Computed values

When the Ti2NbSiC4 (11-20) surface (P3m1, no. 156) (slab thickness = 6.5 Å) is calculated with PBEsol, the specific surface energy is 2.05 J/m2.

When the point defect Sb_Te in Mg2SeTe (P4/mmm, no. 123) (1 in every 8 substituted) is calculated with r2SCAN, the a-axis length is 4.059 Å, the lattice constant c is 5.717 Å, the avg. dopant–NN distance (6 neighbors) is 2.840 Å and the atomic volume change ΔΩ/Ω0 is 0.049 %.

We ran SevenNet-l3i5+D3(BJ) (machine-learned potential) on Zn5MgSTe2Se3 (Pm, no. 6) and found that its bulk modulus is 58 GPa.

When Pb substituting for Si (3-fold site) in Sc3Cu4Si4 (C2/m) (1 in 12) is calculated with PBEsol, the substitutional energy is 1.77 eV.